Calculated properties

We ran transition-state theory on PBEsol with r2SCAN+rVV10's prefactor on a single platinum adatom at an A-type step, with its square microfacet, on Au(111) (remark: the same calculation in r2SCAN+rVV10 missed its lab check on barriers; the prefactor is assumed, and may be tenfold off; only a scale, as the barrier is under 3 kT) and found that its rate per path of descending the step by exchange (25 °C) is 3e+11 s⁻¹, its rate per path of descending the step by exchange (100 °C) is 4.2e+11 s⁻¹, its rate per path of descending the step by exchange (250 °C) is 6.2e+11 s⁻¹ and its rate per path of descending the step by exchange (400 °C) is 7.7e+11 s⁻¹. When a single rhodium adatom at an A-type step, with its square microfacet, on Pt(111) is calculated with transition-state theory on RPBE with PBEsol's prefactor (remark: the same calculation in r2SCAN+rVV10 missed its lab check on barriers; functionals disagree on its spin; the prefactor is assumed, and may be tenfold off), the rate per path of descending the step by exchange (25 °C) is 9.2e+08 s⁻¹, the rate per path of descending the step by exchange (100 °C) is 4.5e+09 s⁻¹, the rate per path of descending the step by exchange (250 °C) is 2.7e+10 s⁻¹ and the rate per path of descending the step by exchange (400 °C) is 7.5e+10 s⁻¹.